Calculated properties

At the HSE06+D3(BJ) level, Zr2SnTiTe8 (zirconium tin titanium telluride) (space group C2/m) (remark: doubtful: it includes the strain energy of another functional's geometry) shows a ΔH_mix relative to Zr3TiTe8 (R-3m) and Sn3TiTe8 (R-3m) of 29.74 meV per atom.